[HSE06] CaBi2O4 (space group #227): calculated smallest direct gap = 2.789 eV
[WC] LiLaO2 (space group #166): formation energy = -2.67 eV per atom